Simulation summary

According to optB86b-vdW on r²SCAN geometries, interstitial lithium diffusion in zirconium (space group P63/mmc) (remark: not checked against measurements) has a solution energy at the highest saddle (against bulk Li) of 2.50 eV.
At the PBEsol on r²SCAN geometries level, interstitial nickel diffusion in hafnium diboride (space group P6/mmm) (remark: not checked against measurements; may not be converged with the cell's size) shows a solution energy at the highest saddle (against bulk Ni) of 8.00 eV.
According to optB86b-vdW on r²SCAN geometries, interstitial gallium diffusion in tungsten silicide (space group I4/mmm) (remark: not checked against measurements; may not be converged with the cell's size; a lower, disordered structure isn't counted) has a solution energy at the highest saddle (against bulk Ga) of 6.59 eV.
At the optB86b-vdW on r²SCAN geometries level, interstitial iron diffusion in titanium (space group P63/mmc) (remark: not checked against measurements) shows a solution energy at the highest saddle (against bulk Fe) of 1.10 eV.
According to optB86b-vdW on r²SCAN geometries, Ni migration by the interstitial mechanism in W (space group Pm-3n) (remark: not checked against measurements) has a solution energy at the highest saddle (against bulk Ni) of 5.17 eV.
According to optB86b-vdW on r²SCAN geometries, Ti migration by the interstitial mechanism in TaN (space group P-62m) (remark: not checked against measurements; may not be converged with the cell's size) has a solution energy at the highest saddle (against bulk Ti) of 9.02 eV.
At the PBEsol on r²SCAN geometries level, interstitial osmium diffusion in titanium diboride (space group P6/mmm) (remark: not checked against measurements; may not be converged with the cell's size) shows a solution energy at the highest saddle (against bulk Os) of 12.82 eV.
At the r²SCAN level, interstitial silver diffusion in zirconium boride (space group P6/mmm) (remark: not checked against measurements; may not be converged with the cell's size; a lower path may be missing) shows a solution energy at the highest saddle (against bulk Ag) of 13.58 eV.
At the PBEsol on r²SCAN geometries level, Pd migration by the interstitial mechanism in MoSi2 (space group I4/mmm) (remark: not checked against measurements; may not be converged with the cell's size) shows a solution energy at the highest saddle (against bulk Pd) of 7.06 eV.